wurtzite gallium nitride (P63mc, hexagonal), H(i)-Ca(Ga), charge +1, spin 1/2, about C1 symmetry, nucleus: Ga with 4 N at 1.93 to 1.95 Å, 4.69 Å from the atom with the most spin by DD-PBE0 on HSE06 geometries (remark: the sign means little, as η is near 1) → nuclear quadrupole coupling constant (NQCC) of gallium-69 -5.90 MHz